formula & symmetry & system & theory & atomic volume [Å^3/atom] \\
\hline
K2CaMgP2 & P-4m2 & - & r2SCAN meta-GGA & 28 \\
ZrAgGa2 & P4/mmm & +1.5% biaxial strain in the (001) plane & HSE06 hybrid DFT & 18 \\
tetragonal Ga3B2As5 & I-4m2 & - & BLYP & 21 \\
hexagonal CsRbBr2 & P-6m2 & 1/1 superlattice & r2SCAN meta-GGA & 45 \\
tetragonal YPd2B2C & I4/mmm & - & r²SCAN-L & 13 \\
trigonal Si5C & P3m1 & -1.6% biaxial strain parallel to (0001) & r2SCAN meta-GGA & 16 \\
rock salt HfC & - & - & MS-B86bl & 12 \\
Cd4HgS5 & R3m & at 8 GPa & AM05 & 23 \\